First-principles data

r2SCAN+U run on triple perovskite Ba3NiNb2O9 (0001) surface, outermost layer half a plane of Ni, subsurface BaO3 finished: Δz of surface Ni (positive away from the slab center) = -0.55 angstrom
r2SCAN+U run on ilmenite-type CoMnO3 (0001) surface, outermost layer Co, subsurface 3 O finished: Δz of surface Co (positive away from the slab center) = -0.46 angstrom
DFT-r2SCAN run on Pt5ZnAs in P4/mmm, (101) surface, ending in half a plane of Pt over Pt and Pt finished: Δz of surface Pt (positive away from the slab center) = -0.32 angstrom
DFT-r2SCAN run on Mg4ZnO5 in C2/m, (31-2) surface, ending in Mg4ZnO5 over Mg4ZnO5 finished: Δz of surface O (positive away from the slab center) = 0.02 angstrom, Δz of surface Mg (positive away from the slab center) = -0.03 angstrom, Δz of surface Zn (positive away from the slab center) = -0.02 angstrom
DFT-r2SCAN run on Pd2B in Pnnm, (110) surface, ending in Pd over Pd and 2 B finished: Δz of surface Pd (positive away from the slab center) = -0.12 angstrom
DFT-r2SCAN run on La4Ge3S12 (11-20) surface in R3c, outermost layer S (out of LaS2), subsurface LaS (out of LaS2) and GeS finished: Δz of surface S (positive away from the slab center) = 0.04 angstrom
r2SCAN+rVV10 run on Pb6O4(BO3)(NO3) in Pmmn, (010) face, outermost layer Pb, subsurface Pb and 2 O finished: Δz of surface Pb (positive away from the slab center) = -0.28 angstrom
DFT-r2SCAN run on LaVGe3 (0001) surface in P63/mmc, outermost layer half a plane of V, subsurface LaGe3 finished: Δz of surface V (positive away from the slab center) = -0.35 angstrom